Computed values

compound & space group & case & method & remark & result \\
\hline
polar o-HfO₂ with 12.5% of the cations replaced by Al and 3.12% of the O sites left vacant as compensation & - & coherently strained (111) film, 0% biaxial, disorder represented by one Hf₂₈Al₄O₆₂ quasirandom cell, single ferroelectric domain, 1-axis long, 3-axis parallel to the fluorite-referenced polarization & r²SCAN & not checked against measurements; a more distorted form of the stress-free polar phase is lower & piezoelectric constant d33,f of a clamped film (along its normal) -2.74 pm/V \\
MoS₂ (monolayer) & - & one impact of a neutral 25 eV H atom, incident along the normal, on a line that passes 1.44 Å from S at the top and 1.89 Å from S at the top, slab at 0 K, at the moment of the greatest force on the projectile & r²SCAN & not checked against measurements; one trajectory, not a mean & potential energy (relative to the slab at rest and the projectile far away) 0.53 eV \\
zinc-blende Si₀.₅Ge₀.₅ & - & vacancy-B pair (V_Si–B_Si), an ordered alloy, charge 0, spin 1/2, about Cs symmetry, nucleus: Si with 4 Ge at 2.39 to 2.44 Å, 5.91 Å from the atom with the most spin, mean of 2 alike & r2SCAN on HSE06 geometries & - & net spin on the atom (in its Voronoi cell) 0.033 electrons \\
zircon-type HfO₄Si & - & H-F pair (Hᵢ–F_O), charge-state-specific ground-state geometry & DD-r2SCAN & not checked against measurements & relaxation volume (charge 0) 2.2 Å³; slope of the formation energy with tensile biaxial strain in the (001) plane (charge 0) 0 meV/%; slope of the formation energy with tensile strain under uniaxial stress along [100] (charge 0, minimum over orientations) -7 meV/%; slope of the formation energy with tensile strain under uniaxial stress along [100] (charge 0, maximum over orientations) 7 meV/% \\
F-covered monoclinic HfO₂(1̄11), 18.3 F atoms/nm² & - & reaction HfBr2* + 2 F* → Hf vacancy + HfF2Br2(g) at a top Hf atom (originally bonded to already come out onto the surface, 6.3 Å from its site, and has 6 F), reconstructed surface, 1.31 nm² cell & HSE06-D3(BJ)//r2SCAN+rVV10 & not checked against measurements; the surface has many rebuilt forms, and lower ones may exist; the surface is metastable, as it has a lower form & desorption energy of the etch product 2.85 eV \\
clean InN(0001)-2×2 with In adatoms & - & reaction H2O(g) → OH* + H* (dissociative adsorption; OH goes to the In rest atom and H to the In adatom) at an adatom and the nearest rest atom (bare In and bare In), 1.30 nm² cell & HSE06-D3(BJ)//r2SCAN+rVV10 & r2SCAN+rVV10 missed its lab check on barriers & activation barrier (from the adsorbed state) 1.06 eV; transition-state energy (relative to the separated reactants) 0.04 eV \\
aqueous cleavage of the Si-N bond of SiF3-NHSiH3 (a cluster model of silicon nitride) by NH2OH (by its O) & - & associative pathway, 3 additional explicit waters, etchant concentration 1 mol/L & LC-ωPBE-D3(BJ)/SMD//B3LYP-D4 & this method missed its lab check; another path, with a much lower barrier, may be taken instead; ωB97M-V's Si-N barriers are far below those from measured etch rates & Gibbs energy barrier at 25 °C (largest rise from the reactants or any minimum reached first) 39.5 kJ/mol; log10 of the Eyring rate per bond in s⁻¹ (25 °C, 1 mol/L of etchant) 5.9 \\
clean Mo(110) & - & N atom (in C2H6N; bonded to 2 C, and to 2 Mo of the surface) of reacted Mo(NtBu)2(NMe2)2 (split into C10H24MoN3 (on Mo) and C2H6N (on Mo)), adsorption density 0.65 nm⁻² & PBEsol ΔSCF on r2SCAN+rVV10 geometries & its lab check passed, but had no case like this; other products may be lower & core-level N 1s binding energy (from the Fermi level, calibrated to one measured line) 398.65 eV \\
underdense amorphous InGaZnO₄ of density 5.53 g/cm³ & - & O atom (bonded to 2 In, 1 Ga and 1 Zn; 3.56 Å from the defect) at interstitial H (charge +1; as a hydroxyl; nearest metals Ga at 2.4 Å, Ga at 2.5 Å, In at 2.7 Å, Ga at 2.8 Å and In at 3.5 Å) & HSE06 on r2SCAN geometries & such values missed their lab check; a learned potential made the glass & quadrupole coupling C_Q of ¹⁷O -2.23 MHz \\
zinc-blende GaSb & - & Ge-on-Sb substitution (Ge_Sb), q = -1, without phonon-carrier scattering & r2SCAN + T-matrix and Boltzmann transport & this method missed its lab check on dopants that give free carriers; the defect's scattering is probably a little low & lattice thermal conductivity at 300 K (1e17 defects/cm³) 36.2 W/(m K); lattice thermal conductivity at 300 K (1e18 defects/cm³) 36.2 W/(m K); lattice thermal conductivity at 300 K (1e19 defects/cm³) 35.6 W/(m K); lattice thermal conductivity at 300 K (1e20 defects/cm³) 31.2 W/(m K); lattice thermal conductivity at 300 K (1e21 defects/cm³) 17.5 W/(m K) \\
80-degree asymmetric boundary joining the (5 1 2) and (1 1̄ 1̄0) faces of two Os₂Al₃-type Ru₂Al₃ grains & - & - & r2SCAN + Landauer transport & this method missed its lab check on pure metals' clean boundaries; a form of nearly equal energy has another resistance & specific resistance 3.44 fΩ m²; mean electron reflection probability (incident from the (5 1 2) grain) 64.5 %; mean electron reflection probability (incident from the (1 -1 -10) grain) 55.3 %; Landauer conductance per area 0.1743 ×10¹⁵ S/m² \\
alpha-Ga₂O₃ & R3̄c & Cu-on-Ga substitution (Cu_Ga) & G₀W₀@r2SCAN + r2SCAN relaxation energies & less sure for a partly filled d or f shell; the carriers may be the host's own; a charge may not be stable; the host's gap may be too narrow; a doubtful quasiparticle; not converged with the cell's size; not checked against measurements & transition level above valence band (+2/+1) 0.63 eV \\
H absorbed interstitially just under the (101̄0) surface of Ru & - & most stable subsurface site within 2.15 Å of the surface, 1.4 H per nm² & rev-vdW-DF2 & - & vibrational frequency of H in the fixed host (lowest of three modes) 827 cm⁻¹; vibrational frequency of H in the fixed host (middle of three modes) 940 cm⁻¹; vibrational frequency of H in the fixed host (highest of three modes) 1021 cm⁻¹ \\
(Na, F) co-substituted perovskite SrTiO₃ (1 Na on Sr sites and 1 F on O sites per 4 formula units) & - & lowest-energy configuration found, relaxed at zero stress, space group Cm, pseudocubic axes a ≤ b ≤ c, single domain, clamped, 0 K & LDA & the same calculation in r2SCAN+rVV10 missed its lab check; functionals disagree over twofold along one direction; the cell is polar, so this may be a frozen ferroelectric's response; omits the quantum motion that keeps real SrTiO3 non-polar & mean static permittivity 101; static permittivity along a 82.4; static permittivity along b 153; static permittivity along c 67.0 \\
monoclinic HfO₂ & - & vacancy-Zr pair (V_O–Zr_Hf), O sublattice position coordinated by 3 Hf atoms, mean separation 2.08 Å, total spin magnetization 0 μB (charge state +2), 1 μB (charge state +1) & HSE & the host also self-traps holes; such values missed their lab check & emission width at 0 K (hole capture at charge +1) 0.52 eV \\
wurtzite AlN & P6₃mc & Cd-on-Al substitution (Cd_Al), total magnetic moment 2 μB for q = +1 and 1 μB for q = 0 & DD-r2SCAN & - & transition level above valence band (+1/0) 0.82 eV; transition level below conduction band (+1/0) 5.82 eV \\